layered lithium chromium oxide; r²SCAN+U; per-axis rms displacement of Li atoms from equilibrium at 298 K: 0.115 Å; per-axis rms displacement of Cr atoms from equilibrium at 298 K: 0.055 Å; per-axis rms displacement of O atoms from equilibrium at 298 K: 0.066 Å
AlCrSnO6 [P4_2nm, No. 102]; r²SCAN+U; per-axis rms displacement of Al atoms from equilibrium at 298 K: 0.062 Å; per-axis rms displacement of Cr atoms from equilibrium at 298 K: 0.058 Å; per-axis rms displacement of Sn atoms from equilibrium at 298 K: 0.058 Å; per-axis rms displacement of O atoms from equilibrium at 298 K: 0.068 Å
Mg2VO3 [P-3m1, No. 164]; r²SCAN+U; per-axis rms displacement of Mg atoms from equilibrium at 298 K: 0.063 Å; per-axis rms displacement of V atoms from equilibrium at 298 K: 0.057 Å; per-axis rms displacement of O atoms from equilibrium at 298 K: 0.064 Å
Na5ErMo4O16 [I4_1/a, No. 88]; r²SCAN; per-axis rms displacement of Na atoms from equilibrium at 298 K: 0.123 Å; per-axis rms displacement of Er atoms from equilibrium at 298 K: 0.079 Å; per-axis rms displacement of Mo atoms from equilibrium at 298 K: 0.086 Å; per-axis rms displacement of O atoms from equilibrium at 298 K: 0.111 Å